Crystal, Case, Functional, Remark, Log10 of the rate constant of the reaction from the adsorbed state in s⁻¹ (250 °C)
a-Al₂O₃ slab with 7.2 surface OH per nm², "reaction RuCpEt(CO)2 → Ru(C5H5)Et(CO)* + CO (RuCpEt(CO)2 = dicarbonyl(cyclopentadienyl)(ethyl)ruthenium), 10 Pa gas pressure, 1.11 nm² cell", transition-state theory on HSE06-D3(BJ)//r2SCAN+rVV10, r2SCAN+rVV10 missed its lab check on sticking probabilities; includes a surface proton's move; one patch of a glass that a learned potential made; the slab has a lower form; with estimated vibrations, -7.6
"SiOCH model surface of methylated a-SiO₂ (2.8 Si-CH₃/nm², 1.4 OH/nm²)", "reaction [CH2O3S]H* + RuO4 → [CH2O3S]ORuO2(OH)* at a full inhibitor layer of methanesulfonic acid (bound by MeSO3H + OH* → CH3SO3* + H2O; 0.7 per nm²), 10 Pa gas pressure, 1.45 nm² cell", transition-state theory on ωB97M-V//r2SCAN+rVV10, not checked against measurements; an unconfirmed saddle; its electronic state is in doubt; one patch of a glass that a learned potential made; the slab may have a lower form; with estimated vibrations, -3.3
amorphous Si₃N₄ surface with 4.3 NH₂ nm⁻² and 4.3 NH nm⁻², "reaction [C2H3O2]* + Mo(NtBu)2(NMe2)2 → NMe2* + [C2H3O2]Mo(NtBu)2(NMe2) (Mo(NtBu)2(NMe2)2 = bis(tert-butylimido)bis(dimethylamido)molybdenum) at a full inhibitor layer of acetic acid (bound by AcOH + NH2* → C2H3O2* + NH3; 4.3 per nm²), less one molecule per cell,, 10 Pa gas pressure, 1.16 nm² cell", transition-state theory on optB88-vdW//r2SCAN+rVV10, not checked against measurements; an unconfirmed saddle; its edge-sharing tetrahedra may be unusually reactive; one patch of a glass that a learned potential made; the slab has a lower form; with estimated vibrations, -13.8
a-HfO₂ slab with 6.7 surface OH per nm², "reaction C4H12NSi* + H2 → C4H13NSi + H* at a full inhibitor layer of bis(dimethylamino)dimethylsilane (bound by SiMe2(NMe2)2 + H* → SiC4H12N* + C2H7N; 1.7 per nm²), 10 Pa gas pressure, 1.19 nm² cell", transition-state theory on optB88-vdW//r2SCAN+rVV10, "r2SCAN+rVV10 missed its lab check on layers' densities and losses; from a constrained structure, not a true saddle; one patch of a glass that a learned potential made; with estimated vibrations", -17.0
bare Ru(0001) surface, "reaction SiH3(NiPr2) → SiH3* + NiPr2* (SiH3(NiPr2) = (diisopropylamino)silane) at a full inhibitor layer of butanethiol (bound by BuSH → C4H9S* + ½ H2; 5.7 per nm²), 10 Pa gas pressure, 1.57 nm² cell", transition-state theory on optB88-vdW//r2SCAN+rVV10, "not checked against measurements; from a constrained structure, not a true saddle; the inhibitors move aside, over an unknown barrier; with estimated vibrations", -42.1